Q: What does DFT-r2SCAN give for TaNb6Pt (space group Amm2, #38)?
A: The permittivity at 633 nm (ε1) is -12 and the permittivity at 633 nm (ε2) is 27.

Task: estimate the DFT-r2SCAN result for TiNiZnIn (space group F-43m).
Answer: permittivity at 633 nm (ε1) 6.3 and permittivity at 633 nm (ε2) 14

Q: What does r2SCAN+rVV10 give for Sr6Si2ON (space group Fm-3m)?
A: The permittivity at 633 nm (ε1) is 8.4 and the permittivity at 633 nm (ε2) is 1.8.

Q: What does DFT-r2SCAN give for YPbSn (space group Cmcm, #63)?
A: The permittivity at 633 nm (ε1) is -7.9 and the permittivity at 633 nm (ε2) is 19.